* Mg₃Zn₂Se₂Te₃ in No. 44: r²SCAN theoretical energy gap 2.23 eV
* C₆H₂₂Br₄N₂Sn in No. 2, at 3 GPa: r²SCAN theoretical energy gap 4.58 eV
* SrCd₃Ga₂ in No. 191, lattice fixed to that of SrAg₃Ga₂: MS2 theoretical energy gap 0.00 eV
* C₂H₄N₄ in No. 14: HSE06+D3(BJ) theoretical energy gap 6.15 eV
* HAlS₂ in No. 31: rev-vdW-DF2 theoretical energy gap 1.75 eV
* C₁₀H₁₀F₆IN₂P in No. 12, -1.5% biaxial (100) strain at constant perpendicular cell length: HSE06+D3(BJ) theoretical energy gap 4.67 eV
* ZnHg₃STe₃ in No. 25: HSE theoretical energy gap 0.25 eV
* ULa₂O₆ in No. 164: HSE theoretical energy gap 3.22 eV
* In2PAs in P3m1: HSE theoretical energy gap 0.61 eV
* Ga₄AlAsP₄ in No. 44, shear strain of +6.75% between the [100] and [010] directions: HSE theoretical energy gap 1.79 eV
* Cs₃RbOI₂ in No. 71, +2% equibiaxial strain in (001): HSE theoretical energy gap 2.03 eV
* Ir₄MgZnHf₂ in No. 139: GGA-PBEsol theoretical energy gap 0.00 eV
* MgPtNiIn in No. 216, at 4 GPa: WC+SOC theoretical energy gap 0.00 eV
* SrNiMnGe₂ in No. 119, -1.5% equibiaxial strain in (110): PBEsol+DMFT theoretical energy gap 0.00 eV
* NaHO in No. 129: r2SCAN+D3(BJ) theoretical energy gap 4.42 eV
* CrAu₂ in No. 139: PBEsol+DMFT theoretical energy gap 0.00 eV
* C₃H₈ClNO₄ in No. 14, at 4 GPa: PBE0 theoretical energy gap 9.26 eV
* CaAuSb in No. 186, +2.4% equibiaxial strain in (101̄0): HSE theoretical energy gap 0.00 eV
* MoPd₈ in No. 139, -0.75% equibiaxial strain in (001): r2SCAN-L theoretical energy gap 0.00 eV
* NaP₃O₈ in No. 12, uniaxially strained by -2% along [001]: QSGW theoretical energy gap 9.48 eV
* Ba₄CuAgAu₂O₈ in No. 139, at 2.5 GPa: GGA-PBEsol theoretical energy gap 0.00 eV
* Y₂LuScS₆ in No. 12: GGA-PBEsol theoretical energy gap 0.47 eV
* CsKMoOF5 in Imm2, +2% biaxial strain in the (010) plane, other dimensions held: HSE theoretical energy gap 3.41 eV
* H3GaNF3 in Aem2: HSE06@PBE theoretical energy gap 7.54 eV
* Sc₃InGaN₅ in No. 44: GGA-PBEsol theoretical energy gap 0.92 eV
* V₂MoS₂Se₄ in No. 156: r²SCAN theoretical energy gap 0.21 eV
* V6Cr5Ga in Immm: HISS theoretical energy gap 0.00 eV
* V₂CrSi₆ in No. 21: AM05 theoretical energy gap 0.00 eV
* LiZnInSe3 in Cm: PBEsol0 theoretical energy gap 2.86 eV
* Cs3OsO4 in I4/mmm: SCAN theoretical energy gap 0.00 eV
* BaCO3 in Pmmn: HSE theoretical energy gap 6.46 eV
* Y₃Co₃Ge in No. 63: HSE (remark: doubtful: it relaxed to a cell whose proportions differ from the given one's by over 8%) theoretical energy gap 0.00 eV